Calculated properties

r2SCAN gives V_Ge-Bi_Ge in germanium-I (μ_tot(q = -2) = 1 μB, μ_tot(q = -3) = 0 μB) (remark: depends on the cell's size; one charge would lose its carrier to a band; such values missed their lab check) an emission FWHM at 0 K for hole capture in charge state -3 of 0.04 eV.

LC-ωPBE-D3(BJ)/SMD//B3LYP-D4 with no outer waters predicts that coordination of the CN⁻ anion to [Cu(H2O)4]⁺ in water to yield neutral [Cu(CN)(H2O)3] and release one H2O (ligand, in any protonation state: cyanide) (remark: the same calculation in ωB97M-V/SMD missed its lab check; the method's mean absolute error on like measurements is 8.8 log units) has a log K for binding at 25 °C of 19.8.

transition-state theory on HSE06-D3(BJ)//r2SCAN+rVV10 predicts that bis(acetylacetonato)dioxomolybdenum adsorbed on amorphous WO3 with 4.1 OH per nm² (a model of tungsten's native oxide) (1.46 nm² cell) (remark: not checked against measurements; one patch of a glass that a learned potential made) has a molecular desorption activation energy from the local Arrhenius slope at 250 °C of 1.41 eV, a log10[k_des,mol (s⁻¹)] at 150 °C of 2.8, a log10[k_des,mol (s⁻¹)] at 250 °C of 6.1, a log10[k_des,mol (s⁻¹)] at 350 °C of 8.3 and a log10[k_des,mol (s⁻¹)] at 450 °C of 9.8.

rev-vdW-DF2 predicts that the Rh(CH3CH(CH2)CH3)Cl2 surface species on the Al/Rh-terminated (110) facet of RhAl has a smallest bond length between Rh of the adsorbate and Al of the surface of 2.41 Å, a shortest Rh_ads–Rh_surf distance of 2.90 Å, a smallest bond length between Cl of the adsorbate and Rh of the surface of 2.42 Å, an adsorbate Rh–C bond length of 2.11 Å, a largest C-C bond length inside the adsorbate of 1.54 Å and a longest Rh–Cl bond in the adsorbed species of 2.39 Å.

rev-vdW-DF2 gives NiCp adsorbed on Ni(111) a Bader net charge Q_ads of 0.16 e, a work function change upon adsorption at one adsorbate per 0.85 nm² of -0.77 eV and a highest harmonic vibrational frequency of the adsorbate of 3158 cm^-1.

r2SCAN predicts that the S_O defect in corundum (aluminum oxide) (μ_tot(q = +1) = 1 μB, μ_tot(q = 0) = 0 μB) (remark: one charge is never the lowest (negative U); such values missed their lab check) has a relaxation energy in charge state +1, from the equilibrium geometry of charge state 0 of 1.01 eV, a HR factor, q = +1, starting at the q = 0 geometry of 14, a ħω_eff, charge state q = +1, along the +1/0 configuration coordinate of 60 meV, a relaxation energy in charge state 0, from the equilibrium geometry of charge state +1 of 1.16 eV, a HR factor, q = 0, starting at the q = +1 geometry of 15 and a ħω_eff, charge state q = 0, along the +1/0 configuration coordinate of 67 meV.

r2SCAN predicts that the Ru vacancy on Ru/Si-terminated Pnma Ru2Si(010) (ideal cut) (remark: not checked against measurements; a lower path may exist; may include the magnetism of the slab's underside; uses lower magnetic states in which it wasn't relaxed; this ideal face wouldn't be stable in equilibrium) has a hTST prefactor for jumps in the [100] direction of 36 THz and a magnitude of the imaginary frequency at the saddle point, along [100] of 2.4 THz.

HSE06 gives the H interstitial at Si3N4/polar GaN interfaces (0.2 Å into the amorphous Si3N4 from interface 2, the N face, (000-1), of GaN against Si3N4, bonded to 1 N at charge +1, bonded to 1 N at charge -1) (remark: one site in one model; the H stays a proton, with its electrons on the stack's own atoms; its depth differs with its charge) an integrated spin density in charge state -1 of 0.00 μ_B, a nearest-neighbor distance of the H atom, to N, charge state -1 of 1.028 Å and an IAO partial charge on H (charge state -1) of 0.33 e.

PBEsol on rescaled r2SCAN geometries gives hydrogen trapped by the tungsten vacancy in tungsten semicarbide (P-31m) (H coordinated by 3 W and 1 C) (remark: not checked against measurements) a binding energy of interstitial hydrogen to the vacancy excluding ZPE (positive for attraction) of 0.59 eV and a vacancy trap binding energy for the hydrogen interstitial (attraction positive, r2SCAN ZPVE included) of 0.50 eV.

r2SCAN+rVV10 predicts that one Xe atom in Si28B6P4O75 glass (a borophosphosilicate with Si, B and P in the atomic proportions 14:3:2) (TS at one cell's bottleneck, 5 Si/2 B/7 O ring, center 2.01 Å from nearest undisplaced glass atom, min. contact Xe–O 2.71 Å) (remark: the glass is a bond-switching model; bonds of the glass change; counted from a lower form of the glass) has a highest harmonic eigenfrequency of the guest with the glass immobilised of 180 cm^-1 and a harmonic wavenumber ν̃ of the 2nd highest guest mode in a rigid glass matrix of 140 cm^-1.

rev-vdW-DF2//r2SCAN+rVV10 gives the reaction OH* + pyrrole → NC4H4* + H2O on a-HfO2 slab with 6.7 surface OH per nm² (1.19 nm² of surface per supercell) (remark: r2SCAN+rVV10 missed its lab check on barriers; an approximate top, which may be no true saddle; one patch of a glass that a learned potential made) an ETS − EIS, with the adsorbed state as initial state (IS) of 0.53 eV and an energy of the transition state with respect to the separated reactants of -0.17 eV.

r2SCAN molecular dynamics predicts that the recoil ejection of P from the surface of clean GaP(110) (P recoil perpendicular to and away from the surface, site 0.01 Å below the outermost atom, 3 P–Ga surface bonds, cell area 1.25 nm², 0 K) (remark: not checked against measurements) has an outward kinetic energy of the emitted phosphorus atom far from the surface, estimated for a recoil of 8.15 eV of 0.65 eV and an outward kinetic energy of the emitted phosphorus atom far from the surface, estimated for a recoil of 9.064 eV of 1.88 eV.

transition-state theory with Eckart tunneling on PBE0-D3(BJ)//ωB97X-D3(BJ) gives the gas-phase oxygen transfer CrO2Cl2 + CO → CrOCl2 + CO2 (remark: the same calculation in ωB97M-V missed its lab check on rates; spin-contaminated; needs a change of spin, so may be far slower) a decadic logarithm of the infinite-pressure rate coefficient in cm³ s⁻¹ molecule⁻¹ for the singlet route at 100 °C of -21.7, a decadic logarithm of the infinite-pressure rate coefficient in cm³ s⁻¹ molecule⁻¹ for the singlet route at 200 °C of -19.7, a decadic logarithm of the infinite-pressure rate coefficient in cm³ s⁻¹ molecule⁻¹ for the singlet route at 300 °C of -18.4 and a decadic logarithm of the infinite-pressure rate coefficient in cm³ s⁻¹ molecule⁻¹ for the singlet route at 400 °C of -17.5.

PBEsol on HSE06 geometries predicts that O_i-Mg_Zn in IGZO (P2/m) (Ga and Zn ordered in rows, charge +1, spin 1/2, about Cs symmetry, nucleus: O with 2 Ga at 1.86 to 2.14 Å, 1 Mg at 1.97 Å and 1 Zn at 1.98 Å, 2.58 Å from the atom with the most spin, mean of 2 alike) has an isotropic hyperfine interaction with the oxygen-17 nucleus of -4.75 MHz, a uniaxial hyperfine constant b of the oxygen-17 nucleus (A∥ = a + 2b) of -9.24 MHz, a CQ(¹⁷O) of -2.62 MHz and a net unpaired spin inside the atomic Voronoi polyhedron of 0.055 electrons.

PBEsol + Boltzmann transport with a constant mean free path predicts that NiH (Fm-3m) (r2SCAN structure) (remark: the same calculation in r2SCAN missed its lab check) has a normal Hall coefficient at 295 K (low field, negative for n-type conduction) of -0.246 ×10⁻¹⁰ m³/C.

CCSD(T)//ωB97X-D3(BJ) predicts that the reaction W(CO)2(NO)(g) + e⁻ → W(CO)2(g) + NO⁺(g) + 2e⁻ (remark: not checked against measurements; some of this molecule's thresholds have a large triples correction) has a thermochemical onset at 0 K of 12.51 eV.

r2SCAN gives the asymmetric 48.9° grain boundary (1 -4 0)/(-10 -2 7) (Σ51) in CsCl-type IrAl (remark: not checked against measurements) a grain-boundary energy γGB of 1.69 J/m².

LC-ωPBE-D3(BJ)/SMD//B3LYP-D4 gives the aqueous cleavage of the Si-N bond of Si(NH2)3-NHSiH3 (a cluster model of silicon nitride) by acetic acid (3 further explicit waters, etchant at 1 mol/L, associative path) (remark: this method missed its lab check; the change with temperature is unreliable; probably overstates the barrier, as another protonated group would leave first; ωB97M-V's Si-N barriers are far below those from measured etch rates) a log10 of the Eyring rate constant per bond (s⁻¹) at 80 °C and 1 M etchant of -0.6.

PBE0-D3(BJ)//ωB97X-D3(BJ) predicts that the gas-phase dissociative ionization e⁻ + Mo(tBu)F5 → Mo(tBu)F4⁺ (as loosely held pieces) + F + 2 e⁻ (remark: not checked against measurements) has a thermochemical onset at 0 K of 11.20 eV.

r2SCAN gives single hydrogen atom at an oxygen vacancy site in amorphous In-Ga-Zn oxide, cation ratio In:Ga:Zn = 2:1:1 (defect charge +1, H bridging Ga and In at 1.62 and 2.02 Å respectively, H to nearest O 2.56 Å) (remark: a learned potential made the glass; this method's wavenumbers just missed their lab check) a highest harmonic vibrational frequency of H of 1650 cm^-1 and a net atomic charge of H from Bader analysis of -0.43 e.

r2SCAN gives a Ga atom (bonded to 5 O; 3.91 Å from the defect) at an O vacancy (charge +2; the missing O was bonded to 1 Ga and 2 Zn; nearest metals Ga at 2.3 Å, Zn at 2.9 Å, Ga at 2.9 Å, Zn at 2.9 Å and Ga at 3.3 Å) in amorphous Ga-Zn-O with Ga:Zn = 5:1 (remark: such values missed their lab check; a learned potential made the glass) a C_Q(⁷¹Ga) of 16.7 MHz and an EFG asymmetry parameter η of 0.42.

r2SCAN+rVV10 predicts that the etch step (*O)2SiF2 + CH3F(g) → (*O)SiF3 + *OCH3 (CH3F breaking the Si-O back bond) on α-quartz SiO2(0001) with 9.7 F per nm² (1.44 nm² cell) has a Si–F distance of the newly created bond at the product geometry of 1.57 Å and an O–C distance of the newly created bond at the product geometry of 1.45 Å.

PBE0-D3(BJ)//ωB97X-D3(BJ) predicts that the gas-phase dissociative ionization e⁻ + BMeF → BF + CH3⁺ + 2 e⁻ (remark: not checked against measurements) has a thermochemical onset at 0 K of 12.39 eV.

optB88-vdW//rev-vdW-DF2 predicts that the reaction AlH2(N(CH3)3)* → AlH(N(CH3)3)* + H* on Al-terminated γ-TiAl(110) (remark: the same calculation in rev-vdW-DF2 missed its lab check) has a forward barrier Ea,fwd, referenced to the adsorbed reactant of 0.21 eV.

r2SCAN+rVV10//PBE0-D3(BJ) predicts that the gas-phase reaction Al(CH3CH(CH3)O)Cl2 → AlHCl2 + CH3C(CH3)O (remark: the same calculation in ωB97M-V missed its lab check on main-group barriers; the saddle lies below the separated products) has a ΔH‡ at 298 K for one step of 102.2 kJ/mol.

PBEsol + transition-state theory with r2SCAN vibrations predicts that the Si adatom on Y-terminated CrB-type YSi(010) (ideal cut, lowest-energy termination) (remark: the same calculation in r2SCAN missed its lab check on pure metals' adatoms; this ideal face wouldn't be stable in equilibrium) has a log10 of the defect diffusivity perpendicular to [001] in cm²/s at 300 °C of -21.5.

rev-vdW-DF2 predicts that Ge substituting for one Cu atom at a depth of 3.5 Å in Al-terminated θ-CuAl2(001) (remark: this method missed its lab check on pure metals) has a ΔE_sub (Ge from Ge(s), Cu to Cu(s)) of 1.21 eV.

ωB97M(2) with measured sublimation enthalpies gives the reaction Ru(EtCp)2(g) + 28 O3(g) → Ru(s) + 14 CO2(g) + 9 H2(g) + 28 O2(g) (remark: the same calculation in ωB97M-V missed its lab check) an enthalpy of reaction at 298 K of -108.57 eV.

r2SCAN predicts that LiCaSi2 (Pnma) (crystal structure from r2SCAN, cell edges b, a, c in order of increasing length) has an average Fermi velocity of 4.59 ×10⁵ m/s.

r2SCAN+rVV10 predicts that rutile TiO2 with 2 La for Ti and 2 F for O in 8 formula units (lowest arrangement found, stress-free, space group P1, the ideal rutile cell's axes a ≤ b) (remark: this method missed its lab check; the rutile cell is partly reconstructed; undoped rutile TiO2 comes out much too soft) has a frequency of the a-polarised soft phonon of 161 cm^-1, a soft-mode frequency along the b axis of 161 cm^-1, an ω_soft (E ∥ c) of 97 cm^-1, a soft-mode dielectric strength normalised to the sum over all polar phonons (E ∥ a) of 0.15, a proportion of the ionic dielectric response along b arising from the soft phonon of 0.15 and a soft-mode fraction of the ionic dielectric constant along c of 0.22.

HSE06 on r2SCAN geometries gives R3m-phase InGaZnO4 doped on the Zn site at Mg/(Mg + Zn) = 11.1 at.% (1.4×10²¹ Mg atoms/cm³) (Ga/Zn layer-ordered crystal, periodic neutral dopants, pristine r2SCAN cell, no SOC) (remark: not checked against measurements) a number of itinerant carriers in the host bands per dopant of 0.00, a computed EC − EV of the undoped host of 2.995 eV and a computed minimum filled-to-empty band gap E_gap of the doped material across the Brillouin-zone sampling points of 3.085 eV.

RPBE on rescaled r2SCAN geometries gives fluorine trapped by the nitrogen vacancy in dititanium nitride (P42/mnm) (vacancy creation plus F insertion beside 6 Ti, HF dissociating to supply F and give off H2, removed N at the pure element's chemical potential) (remark: not checked against measurements) an energy of solution ΔE_sol (ZPE not included) of 3.67 eV and a solution energy including r2SCAN zero-point energy of 3.62 eV.